Computed values

formula & space group & case & functional & result \\
\hline
tetragonal Cs₂GeCl₅I & I4mm & -0.75% (110) biaxial strain & GGA-PBEsol & computed minimum direct energy gap 1.011 eV \\
orthorhombic BeCdSSe & Pmc2₁ & - & GGA-PBEsol & frequency of the lowest Γ-point optical mode (negative values denote imaginary frequencies) 50.59 1/cm; ε∞ (isotropic average) 6.417; direction-averaged n(0) 2.533 \\
hexagonal LiSrP & P6₃/mmc & - & GGA-PBEsol & optical transition energy (median) 3.436 eV \\
monoclinic Al₄N₃P & Cm & applied [010]–[100] shear of +1.5% & GAM & computed minimum direct energy gap 0.902 eV \\
cubic CdRhPdZn & F-43m & - & HSE & frequency of the lowest Γ-point optical mode (negative values denote imaginary frequencies) 150.1 1/cm \\
cubic BeTe & F-43m & -0.5% axial strain in the [001] direction & PET-MAD-S 1.6 (machine-learned potential) & E(ε) − E(0) 0.011 meV per atom; σ (uniaxial, tension positive) -0.189 GPa \\
orthorhombic Li₂CuBi & Cmcm & - & GGA-PBEsol & bulk modulus 33 GPa \\
NiAs-type MgSe & P6₃/mmc & +0.75% (0001) biaxial strain & r²SCAN & E(ε) − E(0) 1.093 meV per atom; average in-plane stress (tensile positive) 1.166 GPa \\
YZn3Ni2 & Cmmm & - & PET-OMat-S (machine-learned potential) & ΔEf -0.37 eV per atom \\
monoclinic AuPS₂ & Pm & (100)-plane biaxial strain: +2%, cell clamped out of plane & HSE06+D3 & computed VBM–CBM gap 1.44 eV \\
monoclinic V₂Ga₃ & C2/m & - & HSE12 & frequency of the lowest Γ-point optical mode (negative values denote imaginary frequencies) 122.8 1/cm \\
orthorhombic TiIrAuCu & Pmmm & - & HSE & mean density of states in a window of roughly ±0.2 eV centred on EF 0.610 states/eV per atom; Fermi velocity averaged over the Fermi surface 3.615 10⁵ m/s \\